the reaction Ru(cymene)(chd)* → Ru(cymene)* + chd* on Ru(0001) precovered with 5.0 O per nm², 1.59 nm² cell, chd: 1,3-cyclohexadiene, cymene: p-cymene / rev-vdW-DF2 (remark: this method missed its lab check on clean surfaces' barriers; the barrier may be too high, as the path starts above the reactants' lowest state; the path may rise further; any barrier to entering the layer is left out; only an estimate, as no saddle converged) / E_a,app (from the gas-phase reactant) -0.06 eV
beta-Ga2O3 (C2/m), vanadium (V, which isn't a vacancy) on Ga's site, on the Ga site with 6 O neighbours at a mean 2.00 Å, net spin 0 μB at charge +2 and 1 μB at charge +1, in a metastable form at charge +2 / HISS / ΔQ (+2/+1) 3.23 amu^½ Å / largest atomic displacement between the +2 and +1 charge states 0.18 Å
near-interface H_i at the Al0.25Ga0.75N(0001)/Al2O3 interface, depth 2.1 Å in amorphous Al2O3 from interface 2 (N-polar (000-1) Al0.25Ga0.75N/a-Al2O3), q = +1: bonded to 1 O, q = -1: bonded to 2 Al / HSE06 (remark: one site in one model; its depth differs with its charge; this method missed its lab check) / trap energy E_T − E_V for the +1/-1 transition, with respect to the Al0.25Ga0.75N valence band 2.84 eV / E_C − E_t (+1/-1, Al0.25Ga0.75N) 0.87 eV / thermodynamic charge-state transition energy (+1/-1) measured from the valence band top of amorphous Al2O3 3.70 eV / energy from the +1/-1 transition level up to the amorphous Al2O3 CBM 1.74 eV
Mn-for-Si substitution at the (101) twin boundary of C54-TiSi2, areal solute density 2.49 atoms/nm², lattice parameters ordered a < b < c / PBEsol + Landauer transport (remark: the same calculation in r2SCAN missed its lab check on pure metals' clean boundaries; what a magnetic solute adds depends strongly on the functional; may not be converged) / solute-induced increase in specific grain boundary resistance 0.228 fΩ m² / specific resistance (resistance × area) 1.20 fΩ m² / average electron reflection coefficient 43.5 % / area-normalized Landauer conductance 0.3630 ×10¹⁵ S/m²
Si-Si bond cleavage in Si(OH)3-SiH(SiH3)2 (a cluster model of silicon) by OH⁻ in aqueous solution, microsolvated by 3 extra waters, 1 mol/L etchant, associative route / PBE0-D3(BJ)/SMD//B3LYP-D4 (remark: this method missed its lab check) / ΔG_RC relative to isolated reactants (T = 25 °C) -20.5 kJ/mol / Gibbs energy of activation for TS1 measured from the separated reactants (Si-O formation and H transfer, 25 °C) 40.0 kJ/mol / Gibbs energy change from the separated reactants to the first intermediate (adduct) at 25 °C 14.4 kJ/mol / second-intermediate free energy referenced to the free reactants (bond broken, entering group bonded to the centre, 25 °C) -38.8 kJ/mol / Gibbs free energy of TS3 (H transfer) relative to the separated reactants at 25 °C -28.5 kJ/mol / ΔG(separated reactants → product complex) at 25 °C -89.9 kJ/mol
OH-terminated α-cristobalite SiO2(101) bearing 4.9 single Si–OH groups per square nanometer, C atom (in C12H14O3Y; bonded to H, O, 2 C and Y) of the adsorbed product of the step O-Y(MeCp)2* + O3 → O-Y(MeCp)(MeCpO3)* (earlier: Y(MeCp)3 binds at O-H and loses MeCp as MeCpH), coverage = 0.61/nm2 / PBEsol ΔSCF on r2SCAN+rVV10 geometries (remark: not checked against measurements; the product may have lower forms) / core-level C 1s binding-energy shift (relative to C bonded to H, 2 C and Y in gaseous Y(MeCp)3, C-C 1.41 Å, C-Y 2.72 Å) 2.17 eV
tetragonal Nb4N3 (I4/mmm, #139), interstitial O atom, competing low-energy geometry, O–Nb coordination number 6, d(O–nearest ideal Nb site) = 2.07 Å / RPBE on rescaled r2SCAN geometries (remark: not checked against measurements; the lowest interstitial has a host atom off its site, which may take a high barrier to reach) / energy relative to r2SCAN's most stable site (O next to 6 Nb, host N displaced off the lattice sites), without zero-point energy 0.17 eV
amorphous ternary oxide containing indium and gallium in a mole ratio of 2 to 1, O atom (bonded to 2 In and 2 Ga; 2.52 Å from the defect) at an O vacancy holding one H (charge -1; as H on metal; the missing O was bonded to 2 In and 1 Ga; nearest metals Ga at 1.5 Å, In at 2.0 Å, In at 2.6 Å, In at 3.2 Å and Ga at 3.2 Å) / LAK on r2SCAN geometries (remark: such values missed their lab check; a learned potential made the glass; it may ionize in a larger cell; metals trap two of the electrons, and in HSE06 such forms are almost never as stable as charge +1) / NQCC C_Q for ¹⁷O -2.36 MHz